Simulation summary

- an O vacancy holding one H in amorphous In-Mg-Zn oxide (In:Mg:Zn = 3:1:2), charge -1, with H bonded to Zn at 1.59 Å, Zn at 1.81 Å, Mg at 2.22 Å, and 2.36 Å from the nearest O: DFT-r2SCAN (remark: a learned potential made the glass; this method's wavenumbers just missed their lab check) highest harmonic vibrational frequency of H 1765 cm⁻¹, QTAIM charge of H -0.51 e
- H at an interstitial site in amorphous In-Sn oxide (In:Sn = 9:1 at. ratio), charge -1, with H bonded to In at 1.89 Å, In at 2.08 Å, and 2.69 Å from the nearest O: DFT-r2SCAN (remark: a learned potential made the glass; this method's wavenumbers just missed their lab check) highest harmonic vibrational frequency of H 1313 cm⁻¹, QTAIM charge of H -0.47 e
- interstitial H in amorphous In-Ge oxide (In:Ge = 5:1), charge -1, with H bonded to In at 1.89 Å, In at 1.92 Å, and 2.50 Å from the nearest O: DFT-r2SCAN (remark: a learned potential made the glass; this method's wavenumbers just missed their lab check) highest harmonic vibrational frequency of H 1609 cm⁻¹, QTAIM charge of H -0.49 e